{"compound": "Ge(SeO3)2", "space_group": "No. 14", "system": "fluorine substitutional on oxygen, 4e site (0.29, 0.71, 0.59)", "method": "r2SCAN with HSE06 band edges", "number of unpaired electrons (q = +1)": 0.00, "number of unpaired electrons (q = 0)": 1, "number of unpaired electrons (q = -1)": 0.00}
{"compound": "strontium zinc sulfide (Sr2ZnS3)", "space_group": "No. 62", "system": "vacant zinc site", "method": "r2SCAN with HSE06 band edges", "number of unpaired electrons (q = +2)": 0.00, "number of unpaired electrons (q = 0)": 0.00, "number of unpaired electrons (q = -1)": 1, "number of unpaired electrons (q = -2)": 0.00}